Calculated properties

1. melt-quenched amorphous InGaZnO<sub>4</sub> (quench rate 270 K/ps), Zn atom (neighbours O at 1.86, 2.02, 2.11 and 2.18 Å; H at 1.68 Å; nearest metal Zn at 2.71 Å; 1.68 Å from the defect) at interstitial H (charge 0; as H on metal; nearest metals Zn at 1.7 Å, Zn at 1.7 Å, Zn at 2.6 Å, Zn at 2.7 Å and Zn at 3.0 Å): DFT-r2SCAN (remark: a learned potential made the glass; this form is never the stable one in HSE06) s-projected atomic spin population (PAW sphere) -0.001 electrons, p-electron spin moment of the atom within its PAW sphere -0.005 electrons, on-site d spin population (PAW sphere) 0.079 electrons